First-principles data

Formula  Symmetry  Method  Pressure dependence of the mean index of refraction d⟨n⟩/dP [10⁻³ per GPa]  Maximum stress-optic constant C [per TPa]  Highest AO figure of merit for longitudinal acoustic waves [10⁻¹⁵ s³/kg]  Maximum n⁷p²/(ρv) for Brillouin scattering [10⁻⁹ m² s/kg]
RbTl2Cr3O12  P-3  r²SCAN+rVV10  36.21  13.51  34.96  552
Tl4BaI6  P4/mmm  r²SCAN+rVV10  50.51  72.3  131.56  947.2
Rb2PtSe2  Immm  r²SCAN+rVV10  15.66  33.5  30.36  579.5
RbClF2  R-3m  r²SCAN+rVV10  17.15  8.47  9.10  277.6